{"formula": "Ba3Al2Sb4", "sg": "C2/m, No. 12", "xc": "r2SCAN+rVV10", "average Ba Bader charge [e]": 1.30, "average Al Bader charge [e]": 1.50, "average Sb Bader charge [e]": -1.73}
{"formula": "CsCuScF6", "sg": "Imma, No. 74", "xc": "r2SCAN+U", "average Cs Bader charge [e]": 0.95, "average Cu Bader charge [e]": 1.48, "average Sc Bader charge [e]": 2.24, "average F Bader charge [e]": -0.78}
{"formula": "BiCdS2Cl", "sg": "Pnma, No. 62", "xc": "r²SCAN", "average Bi Bader charge [e]": 1.40, "average Cd Bader charge [e]": 1.09, "average S Bader charge [e]": -0.90, "average Cl Bader charge [e]": -0.69}
{"formula": "BaCm2Si3O10", "sg": "P21/m, No. 11", "xc": "r²SCAN", "average Ba Bader charge [e]": 1.67, "Bader partial charge averaged over Cm sites [e]": 2.20, "average Si Bader charge [e]": 3.31, "average O Bader charge [e]": -1.60}
{"formula": "Ta4Nb2In3C3", "sg": "C2/c, No. 15", "xc": "r²SCAN", "average Ta Bader charge [e]": 1.27, "average Nb Bader charge [e]": 1.19, "average In Bader charge [e]": -0.51, "average C Bader charge [e]": -1.98}
{"formula": "β′-CuZn", "xc": "r²SCAN", "average Cu Bader charge [e]": -0.17, "average Zn Bader charge [e]": 0.17}
{"formula": "Na2ScInI6", "sg": "R3, No. 146", "xc": "r2SCAN+rVV10", "average Na Bader charge [e]": 0.87, "average Sc Bader charge [e]": 1.81, "average In Bader charge [e]": 0.65, "average I Bader charge [e]": -0.70}
{"formula": "SrLaMn2O6", "sg": "I-42m", "xc": "r2SCAN+U", "average Sr Bader charge [e]": 1.62, "average La Bader charge [e]": 2.17, "average Mn Bader charge [e]": 1.91, "average O Bader charge [e]": -1.27}